Computed values

BaSrCo4O6 (space group C2/m) / HISS (remark: doubtful: the cell and its end members may not have kept one structure) / mixing enthalpy with respect to Cmmm SrCo2O3 and Cmmm BaCo2O3: 3.466 meV atom⁻¹